Simulation summary

| Formula | Symmetry | Case | Functional | Seebeck coefficient with 10²⁰ electrons per cm³ at 300 K, with scattering in proportion to the density of states [μV/K] | Seebeck coefficient with 10²⁰ holes per cm³ at 300 K, with scattering in proportion to the density of states [μV/K] |
|---|---|---|---|---|---|
| hexagonal PbBa$_{3}$O | P6$_{3}$/mmc, no. 194 | temperature: 300, bands: hse06, doping: 20 | Boltzmann transport with scattering in proportion to the density of states (r2SCAN's bands fitted to HSE06's, with spin-orbit coupling) | -38 | 6 |